crystal  case  method  r(Ni···N) of the scissile bond in the transition structure [angstrom]  modulus of the imaginary harmonic frequency of the transition structure on a rigid slab [1/cm]  q_ads(TS), net Bader charge [e]  change in forward activation energy on including zero-point energy [eV]
reaction NiCp(NO)* → Ni(Cp)* + NO* on Si-terminated NiSi2(111) precovered with 5.2 I per nm²  supercell area of 1.15 nm²  rev-vdW-DF2  2.63  80  -0.63  -0.01